First-principles data

Crystal & Functional & Remark & Result \\
\hline
Na adatom on freestanding monolayer 1T-HfS$_{2}$ & rev-vdW-DF2 & - & most stable charge with Fermi level in mid gap 1 e \\
a vacancy of B in free-standing monolayer h-BN & HSE & - & most stable charge with Fermi level in mid gap -1 e; highest stable charge 0.00 e; lowest stable charge -1 e \\
Se adatom on free-standing monolayer 2H-WS$_{2}$ & rev-vdW-DF2 & - & most stable charge with Fermi level in mid gap 0.00 e \\
Fe adatom on free-standing monolayer 2H-MoS$_{2}$ & HSE & - & most stable charge with Fermi level in mid gap 1 e; highest stable charge 1 e; lowest stable charge 0.00 e \\
vanadium on Mo's site beside an adatom of H in free-standing monolayer 2H-MoSe2 & rev-vdW-DF2 & - & most stable charge with Fermi level in mid gap 0.00 e \\
substitutional Te on the Se site in freestanding 1T-PtSe$_{2}$ monolayer & rev-vdW-DF2 & - & most stable charge with Fermi level in mid gap 0.00 e \\
one W adatom on the S-terminated face of free-standing Janus WSSe monolayer (2H phase) & dielectric-dependent range-separated hybrid r²SCAN & - & most stable charge with Fermi level in mid gap 0.00 e; highest stable charge 1 e; lowest stable charge -1 e \\
tungsten occupying one selenium site in a single layer of 2H-WSe$_{2}$ in vacuum with both in-plane lattice constants expanded by 4% & HSE & a charge is only barely stable & most stable charge with Fermi level in mid gap 0.00 e; highest stable charge 1 e; lowest stable charge -1 e \\
Se on S's site in free-standing monolayer 1T-PtS2 & dielectric-dependent range-separated hybrid r²SCAN & a charge is only barely stable & most stable charge with Fermi level in mid gap 0.00 e; highest stable charge 1 e; lowest stable charge 0.00 e \\
Mg_Ga defect in a free-standing GaSe monolayer & dielectric-dependent range-separated hybrid r²SCAN & - & most stable charge with Fermi level in mid gap -1 e; highest stable charge 1 e; lowest stable charge -1 e \\
substitutional SH on the Te site in a freestanding 2H-MoTe$_{2}$ monolayer & dielectric-dependent range-separated hybrid r²SCAN & - & most stable charge with Fermi level in mid gap 1 e; highest stable charge 1 e; lowest stable charge -1 e \\
Cu on Sn's site in free-standing monolayer 1T-SnS2 & HSE & a further charge may be stable & most stable charge with Fermi level in mid gap 0.00 e; highest stable charge 2 e; lowest stable charge -2 e \\
vacant Se site in free-standing monolayer 1T-HfSe$_{2}$ & dielectric-dependent range-separated hybrid r²SCAN & - & most stable charge with Fermi level in mid gap 2 e; highest stable charge 2 e; lowest stable charge 0.00 e \\
substitutional Zr on the Se site in freestanding 1T-ZrSe$_{2}$ monolayer & HSE & a further charge may be stable & most stable charge with Fermi level in mid gap 2 e; highest stable charge 2 e; lowest stable charge 0.00 e \\
OH on P's site in free-standing monolayer phosphorene & rev-vdW-DF2 & - & most stable charge with Fermi level in mid gap 0.00 e \\